According to GGA-PBEsol, tetragonal ScZrPd6 in P4/mmm has a min. optical phonon freq. at Γ (imag. as negative) of 94.20 1/cm, a phonon resistivity ρph perpendicular to c at T = 300 K of 8.033 micro-ohm cm, a phonon-limited resistivity along the c axis at 300 K of 9.624 micro-ohm cm, a λe-ph of 0.121 and a conduction-electron mean free path at 300 K of 37.38 nm.
At the mBEEF level, rhombohedral Mg2AuN in R3m shows a DOS near EF (about ±0.2 eV) of 0.120 states/eV per atom.
According to GGA-PBEsol, hexagonal ZrTiBSe in P-6m2 has a min. optical phonon freq. at Γ (imag. as negative) of 114.9 1/cm, a phonon resistivity ρph perpendicular to c at T = 300 K of 26.02 micro-ohm cm, a phonon-limited resistivity along the c axis at 300 K of 79.69 micro-ohm cm, a λe-ph of 0.409 and a conduction-electron mean free path at 300 K of 4.370 nm.
According to GGA-PBEsol, Cs2LiAlCl6 in Fm-3m (+0.75% biaxial strain in the (111) plane) has a min. optical phonon freq. at Γ (imag. as negative) of 56.94 1/cm.